reaction Ru(CH2CHCHCH2)(PhEt)* → Ru(cyclo[C(CHCH3)CHCHCHCHCH])(CH2CHCHCH2)* + H* on Ru(0001) precovered with 10.1 H per nm², 1.59 nm² cell, PhEt: ethylbenzene | optB88-vdW//rev-vdW-DF2 (remark: the same calculation in rev-vdW-DF2 missed its lab check on clean surfaces' barriers; an adsorbate's ring lies on the surface, and has nearly left its metal; the search may have missed a lower arrangement of the layer) | activation barrier from the adsorbed reactant 0.56 eV